{"compound": "PtSe6SnTi", "space_group": "P312, #149", "system": "at a pressure of 1.5 GPa", "method": "r²SCAN+rVV10", "lowest Γ-point phonon frequency excluding acoustic modes (imaginary reported as negative) [cm⁻¹]": -87.69}
{"compound": "ordered W0.5Mo0.5Se2", "space_group": "Cm, #8", "system": "at a pressure of 4 GPa", "method": "optPBE-vdW", "lowest Γ-point phonon frequency excluding acoustic modes (imaginary reported as negative) [cm⁻¹]": 99.90}
{"compound": "Ag2Co3Ni3", "space_group": "P3m1, #156", "method": "r2SCAN", "lowest Γ-point phonon frequency excluding acoustic modes (imaginary reported as negative) [cm⁻¹]": 34.99}
{"compound": "Cd2K2OSe2", "space_group": "C2/m, #12", "system": "-3% equibiaxial strain in (010)", "method": "HSE06", "lowest Γ-point phonon frequency excluding acoustic modes (imaginary reported as negative) [cm⁻¹]": 67.51}
{"compound": "Cs2PbCl2At2", "space_group": "I4/mmm", "system": "at 1.5 GPa", "method": "PBEsol", "lowest Γ-point phonon frequency excluding acoustic modes (imaginary reported as negative) [cm⁻¹]": 20.30, "mean clamped-ion dielectric constant": 4.473, "zero-frequency electronic refractive index (directional average)": 2.115}
{"compound": "AgMoTaW", "space_group": "Pmmm, #47", "method": "r2SCAN", "lowest Γ-point phonon frequency excluding acoustic modes (imaginary reported as negative) [cm⁻¹]": 81.88, "λ": 0.730, "conduction-electron mean free path at 300 K [nm]": 3.893}
{"compound": "Mg6Tl2N", "space_group": "Fm-3m", "method": "r2SCAN", "lowest Γ-point phonon frequency excluding acoustic modes (imaginary reported as negative) [cm⁻¹]": 64.85}
{"compound": "Zr2TaNbO8F2", "space_group": "P2", "system": "+0.75% biaxial strain in the (001) plane", "method": "PET-OMAD-S (machine-learned potential)", "lowest Γ-point phonon frequency excluding acoustic modes (imaginary reported as negative) [cm⁻¹]": 95.59}
{"compound": "Ga2GeMgO6", "space_group": "R3, #146", "method": "r²SCAN+D3(BJ)", "lowest Γ-point phonon frequency excluding acoustic modes (imaginary reported as negative) [cm⁻¹]": 176.2, "mean clamped-ion dielectric constant": 3.713, "zero-frequency electronic refractive index (directional average)": 1.927, "linear birefringence (e-ray index minus o-ray index)": -0.026}
{"compound": "ordered Hg0.2Zn0.8Se0.4Te0.6", "space_group": "R3m, #160", "system": "uniaxial strain ∥ [11-20]: +2.4%, transverse dimensions constant", "method": "PBEsol", "lowest Γ-point phonon frequency excluding acoustic modes (imaginary reported as negative) [cm⁻¹]": 20.47}
{"compound": "PtV", "space_group": "P4/mmm, #123", "method": "PBEsol+D3(BJ)-ATM", "lowest Γ-point phonon frequency excluding acoustic modes (imaginary reported as negative) [cm⁻¹]": 185.4}
{"compound": "Hf2SnS3Se3", "space_group": "P3m1", "system": "-3% biaxial strain in the (0001) plane", "method": "r²SCAN+D3(BJ)", "lowest Γ-point phonon frequency excluding acoustic modes (imaginary reported as negative) [cm⁻¹]": 18.65}
{"compound": "Sc4Se3STe2", "space_group": "C2", "system": "-1% biaxial strain in the (010) plane", "method": "r2SCAN", "lowest Γ-point phonon frequency excluding acoustic modes (imaginary reported as negative) [cm⁻¹]": 29.28, "mean clamped-ion dielectric constant": 9.481, "zero-frequency electronic refractive index (directional average)": 3.079}
{"compound": "PbS2", "space_group": "R-3m", "system": "on the lattice of SnS2", "method": "rVV10", "lowest Γ-point phonon frequency excluding acoustic modes (imaginary reported as negative) [cm⁻¹]": 18.20}
{"compound": "HfTa2Al4", "space_group": "I4/mmm", "method": "SevenNet-0 (machine-learned potential)", "lowest Γ-point phonon frequency excluding acoustic modes (imaginary reported as negative) [cm⁻¹]": -27.78}
{"compound": "orthorhombic PW", "method": "PET-OMat-S (machine-learned potential)", "lowest Γ-point phonon frequency excluding acoustic modes (imaginary reported as negative) [cm⁻¹]": 115.3}